Crystal & Symmetry & System & Theory & Remark & Result \\
\hline
tetragonal TiO2 & I4_1/amd & anatase structure, in tension along [001], other stresses relaxed & r2SCAN meta-GGA & - & transverse strain ε_[100] under an applied tensile strain of 1% -0.3 %; transverse strain ε_[100] under an applied tensile strain of 2.5% -0.7 %; transverse strain ε_[100] under an applied tensile strain of 5% -1.5 %; transverse strain ε_[100] under an applied tensile strain of 7.5% -2.3 %; transverse strain ε_[100] under an applied tensile strain of 10% -3.0 %; transverse strain ε_[100] under an applied tensile strain of 12.5% -3.7 % \\
Ge(111), with one H on each top Ge atom & - & band of the bend of GeH bonded to three Ge (10 modes per cell) at the reacting site before the step Ge-H* + SiMe3(NMe2) → Ge-SiMe3* + HNMe2, 1.2 nm² cell & DFT (PBEsol) & - & intensity-weighted centroid of the harmonic frequencies 540 cm^-1 \\
amorphous In-Ga oxide (In:Ga = 1:1) & - & Ga atom (neighbours O at 1.81, 1.82 and 1.83 Å; H at 1.74 Å; nearest metal Ga at 2.90 Å; 1.74 Å from the defect) at an O vacancy holding one H (charge +1; as H on metal; the missing O was bonded to 1 In and 2 Ga; nearest metals Ga at 1.9 Å, Ga at 1.9 Å, In at 2.4 Å, In at 3.4 Å and Ga at 3.5 Å) & r²SCAN ΔSCF & not checked against measurements; a learned potential made the glass; without the cell's charged background, about 0.2 eV higher per unit of positive charge & core-electron binding energy shift ΔCEBE of Ga 2p from the Ga mean in the defect-free film 0.43 eV \\
baddeleyite (ZrO2) & - & Cl_O–Ga_Zr pair, in its lowest form at each charge & HSE06 hybrid DFT & not checked against measurements & formation energy change ΔE_form of the defect in charge state 0 for a -1.5% hydrostatic change in cell volume 112 meV; formation energy change ΔE_form of the defect in charge state 0 for a +1.5% hydrostatic change in cell volume -136 meV; E_form(ε_biax = +2%) − E_form(ε_biax = 0), (001) plane, q = 0 -112 meV; change in defect formation energy at -1% strain under uniaxial stress along [100], charge state 0 25 meV; change in defect formation energy at +1% strain under uniaxial stress along [100], charge state 0 -28 meV \\
Sr-substituted Pbca HfO2 (antipolar orthorhombic), Sr/(all cations) = 6.25%, compensating O vacancy site fraction = 3.12% & - & clamped to the polar phase's (001) plane at -2% biaxial strain, in its own lowest orientation, one quasi-random Hf30Sr2O62 cell & DFT-LDA & not checked against measurements & ΔE relative to the polar Pca2_1 film -57.4 meV per formula unit \\
germanium–germanium bond cleavage of GeH(OH)2–GeH3 by acid hydrolysis with H3O⁺ in water, modelling germanium & - & 3 further explicit waters, etchant at 1 mol/L, direct path with no adduct & ωB97M-V/SMD//B3LYP-D4 & this method missed its lab check; probably too high, as the hydronium must stay beside the bond & electronic energy of the pre-reaction complex with respect to the separated reactants -46.7 kJ mol⁻¹; electronic energy of the first transition state relative to the separated reactants (Ge-O forms, Ge-Ge breaks and H transfer) 125.2 kJ/mol; electronic energy of the intermediate (bond cleaved, new group on the center) relative to the separated reactants 118.7 kJ mol⁻¹; electronic energy of the second transition state (2 hydrogen transfers) with respect to the isolated reactants 123.5 kJ mol⁻¹; Eel(product complex) − Eel(separated reactants) -37.4 kJ mol⁻¹ \\
acid hydrolysis of the Si–O bond in the SiO2 cluster model Si(OSiH3)(OH)2-OSiH3 by aqueous H3O⁺ & - & 4 further explicit waters, etchant at 1 mol/L, associative path & ωB97M-V/SMD//B3LYP-D4 & this method missed its lab check; probably too high, as the hydronium must stay beside the bond & electronic energy of the pre-reaction complex with respect to the separated reactants -43.0 kJ mol⁻¹; electronic energy of the Si–O bond-forming first transition state with respect to the separated reactants -6.2 kJ mol⁻¹; ΔE_elec of the first intermediate (adduct) vs. separated reactants -3.8 kJ mol⁻¹; electronic energy change from the isolated reactants to transition state 2 (hydrogen transfer) 12.4 kJ mol⁻¹; electronic energy of the second intermediate (adduct) relative to the isolated reactants 7.7 kJ mol⁻¹; relative electronic energy of intermediate 3 (adduct, separated reactants as zero) 9.0 kJ mol⁻¹ \\
cubic OsAl & Pm-3m & vanadium on the Al site & optB86b-vdW on r²SCAN geometries & not checked against measurements & V impurity formation energy, referenced to bulk V and bulk Al -0.36 eV \\
zinc-blende InP & - & N_P–V_In pair, charge -3, atom: In with 1 N at 2.12 Å and 3 P at 2.61 to 2.62 Å, 2.1 Å from the defect & PBEsol ΔSCF on r²SCAN geometries & such values missed their lab check, which had only other elements; one k-point can split like atoms by about 0.3 eV & In 3d core-level shift relative to the perfect crystal -0.82 eV \\
amorphous In-Zn oxide (In:Zn = 2:1) & - & Zn atom (bonded to 4 O at 1.93 to 2.07 Å), defect-free, quenched sample 3 & r²SCAN with semicore states & such values missed their lab check; a learned potential made the glass & ⁶⁷Zn C_Q 27.1 MHz \\
amorphous oxide of Ga and Zn in the atomic ratio 1:2 & - & O atom (bonded to 1 Ga and 2 Zn at 1.84 to 1.89 Å), defect-free, quenched sample 7 & LAK on r²SCAN geometries & such values missed their lab check; a learned potential made the glass & NQCC C_Q for ¹⁷O 4.12 MHz \\
amorphous oxide of In and Ga in the atomic ratio 1:5 & - & Ga atom (bonded to 5 O; 3.39 Å from the defect) at an O vacancy holding one H (charge -1; as H on metal; the missing O was bonded to 3 Ga; nearest metals Ga at 1.8 Å, Ga at 1.8 Å, Ga at 2.6 Å, Ga at 3.4 Å and Ga at 3.5 Å) & LAK on r²SCAN geometries & such values missed their lab check; a learned potential made the glass; metals trap two of the electrons, and in HSE06 such forms are almost never as stable as charge +1; includes a lasting rearrangement of the glass & ⁷¹Ga quadrupolar coupling constant C_Q 28.4 MHz \\
rutile GeO2 & - & As_Ge–H_i pair, charge +1, spin 1/2, about C1 symmetry, nucleus: O with 1 H at 0.99 Å, 2 Ge at 1.95 to 1.98 Å and 1 As at 2.21 Å, 2.21 Å from the atom with the most spin & DD-PBE0 on HSE06 geometries & this charge is never the stable one & ¹⁷O A_iso -80.5 MHz; electron–nuclear dipolar coupling constant T for ¹⁷O (A∥ = A_iso + 2T) -15.4 MHz; eQV_zz/h at the ¹⁷O nucleus 4.40 MHz; N↑ − N↓ in the atom's Voronoi cell 0.089 electrons \\
V_O + 2H defect close to the orthorhombic Hf0.5Zr0.5O2(100)/amorphous SiO2 interface & - & 5.7 Å into the amorphous SiO2 from interface 1 & TASK & one site in one model; one charge is only metastable; includes a wider rearrangement of the stack; the same calculation in HSE06 missed its lab check & (+2/+1) charge transition level above the VBM of orthorhombic Hf0.5Zr0.5O2 5.45 eV \\
fcc Cu bicrystal with substitutional F at its Σ5 (310)[001] symmetric tilt boundary & - & one F atom per 0.20 nm² of boundary, pulled along its normal at 0 K with the lateral lattice held, 40-site bicrystal 3.6 Å across at its narrowest with boundaries 12 Å apart & r2SCAN meta-GGA & not checked against measurements & change in peak tensile stress relative to the pristine grain boundary -26.4 % \\
gas-phase ligand exchange SiH(N(CH3)2)3 + AlCl3 → SiCl(N(CH3)2)3 + AlHCl2 & - & - & ωB97M-V//ωB97X-D3(BJ) & not checked against measurements & 298 K reaction enthalpy 23.6 kJ mol⁻¹; free enthalpy of reaction ΔrG at 100 °C and 1 bar 19.3 kJ mol⁻¹; free enthalpy of reaction ΔrG at 200 °C and 1 bar 18.2 kJ mol⁻¹; free enthalpy of reaction ΔrG at 300 °C and 1 bar 17.0 kJ mol⁻¹; free enthalpy of reaction ΔrG at 400 °C and 1 bar 15.9 kJ mol⁻¹ \\